Formula  Space group  Method  Result
Ga3Rh4Mg  Pmmm  r2SCAN  ε_2 at 3 eV excluding the intraband (Drude) term 13; ε_2 at 5 eV excluding the intraband (Drude) term 4.8
jeppeite (potassium hexatitanate)  -  r2SCAN  b-axis electron effective mass 5.0 m_e; conduction-band effective mass at 3° from the a axis 7.2 m_e; conduction-band effective mass at 3° from the normal to the (001) plane 19 m_e
Y3NS3  Pnma  r2SCAN  volume 21.0 Å^3/atom
Sn4Rh4La3  I-43m  r2SCAN  orbital-resolved DOS at E_F for La 5d (eV⁻¹ per La atom) 0.48; orbital-resolved DOS at E_F for La 4f (eV⁻¹ per La atom) 0.041; orbital-resolved DOS at E_F for Rh 4d (eV⁻¹ per Rh atom) 0.57; orbital-resolved DOS at E_F for Sn 5s (eV⁻¹ per Sn atom) 0.013; orbital-resolved DOS at E_F for Sn 5p (eV⁻¹ per Sn atom) 0.20